Computed values

Task: estimate the PBE result for PtTiS4 (P2/m) (remark: doubtful: the gap is so narrow that the bands may be inverted).
Answer: electron effective mass 0.41 m_e

Q: What does PBE0@PBE give for Zn5CdS6 (P3m1)?
A: The calculated direct gap E_g,dir is 3.338 eV.